First-principles data

When the point defect Zn_Sn in rutile tin dioxide in P4₂/mnm (charge -1, spin 1/2, about Cs symmetry, nucleus: Sn with 6 O at 1.99 to 2.16 Å, 2.16 Å from the atom with the most spin) is calculated with PBEsol on HSE06 geometries (remark: the isotropic part lacks core polarization), the isotropic ¹¹⁹Sn hyperfine coupling a is 152 MHz and the axial ¹¹⁹Sn hyperfine coupling b (A∥ = a + 2b) is 3.93 MHz.